| crystal | system | theory | calculated minimum direct energy gap [eV] | measured |
|---|---|---|---|---|
| rutile SnO₂ (1 0 0) | 12.1 Å thick film | PBE+D3(BJ) | 1.106 | SnO2 (P42/mnm): band gap 3.5 eV (n-type electrode) |